Ga5PdLa (P4/mmm) / r²SCAN (remark: metallic, and in good metals electrons carry most of the heat) / Wiedemann–Franz estimate of the electron thermal conductivity in PBEsol at room temperature: 29 W m-1 K-1 / Pugh ratio (K/G): 1.83 / compressional wave velocity: 4.37 km s⁻¹ / transverse elastic wave velocity vt: 2.46 km s⁻¹ / vm: 2.74 km s⁻¹ / T_Debye: 301 K / minimum lattice thermal conductivity: 0.70 W m-1 K-1
Mo5Ta (Cmmm) / r²SCAN (remark: metallic, and in good metals electrons carry most of the heat) / electronic thermal conductivity LσT at room temperature (Wiedemann–Franz): 120 W m-1 K-1 / Pugh ratio (K/G): 2.17 / compressional wave velocity: 6.08 km s⁻¹ / transverse elastic wave velocity vt: 3.25 km s⁻¹ / vm: 3.63 km s⁻¹ / T_Debye: 429 K / minimum lattice thermal conductivity: 1.1 W m-1 K-1
CuPdSc (Cmcm) / r²SCAN (remark: metallic, and in good metals electrons carry most of the heat) / electronic thermal conductivity LσT at room temperature (Wiedemann–Franz): 39 W m-1 K-1 / Pugh ratio (K/G): 3.40 / compressional wave velocity: 4.85 km s⁻¹ / transverse elastic wave velocity vt: 2.23 km s⁻¹ / vm: 2.51 km s⁻¹ / T_Debye: 295 K / minimum lattice thermal conductivity: 0.81 W m-1 K-1
LaPdSb2 (P4/nmm) / r2SCAN+rVV10 (remark: metallic, and in good metals electrons carry most of the heat) / charge-carrier thermal conductivity LσT at room temperature calculated with r²SCAN: 7.6 W m-1 K-1 / Pugh ratio (K/G): 2.36 / compressional wave velocity: 3.76 km s⁻¹ / transverse elastic wave velocity vt: 1.96 km s⁻¹ / vm: 2.19 km s⁻¹ / T_Debye: 221 K / minimum lattice thermal conductivity: 0.49 W m-1 K-1
Pd5TiGe (P4/mmm) / r²SCAN (remark: metallic, and in good metals electrons carry most of the heat) / electronic thermal conductivity LσT at room temperature (Wiedemann–Franz): 31 W m-1 K-1 / Pugh ratio (K/G): 2.47 / compressional wave velocity: 5.23 km s⁻¹ / transverse elastic wave velocity vt: 2.68 km s⁻¹ / vm: 3.00 km s⁻¹ / T_Debye: 359 K / minimum lattice thermal conductivity: 0.95 W m-1 K-1
HfRhPtGa (I-4m2) / r²SCAN (remark: metallic, and in good metals electrons carry most of the heat) / Wiedemann–Franz estimate of the electron thermal conductivity in PBEsol at room temperature: 32 W m-1 K-1 / Pugh ratio (K/G): 3.17 / compressional wave velocity: 4.50 km s⁻¹ / transverse elastic wave velocity vt: 2.12 km s⁻¹ / vm: 2.38 km s⁻¹ / T_Debye: 284 K / minimum lattice thermal conductivity: 0.78 W m-1 K-1
Au3Cu (P4/mmm) / r²SCAN (remark: metallic, and in good metals electrons carry most of the heat) / electronic thermal conductivity LσT at room temperature (Wiedemann–Franz): 230 W m-1 K-1 / Pugh ratio (K/G): 6.56 / compressional wave velocity: 3.31 km s⁻¹ / transverse elastic wave velocity vt: 1.18 km s⁻¹ / vm: 1.34 km s⁻¹ / T_Debye: 158 K / minimum lattice thermal conductivity: 0.50 W m-1 K-1
L21 AlHfCu2 / r²SCAN (remark: metallic, and in good metals electrons carry most of the heat) / electronic thermal conductivity LσT at room temperature (Wiedemann–Franz): 57 W m-1 K-1 / Pugh ratio (K/G): 2.54 / compressional wave velocity: 4.90 km s⁻¹ / transverse elastic wave velocity vt: 2.49 km s⁻¹ / vm: 2.79 km s⁻¹ / T_Debye: 340 K / minimum lattice thermal conductivity: 0.92 W m-1 K-1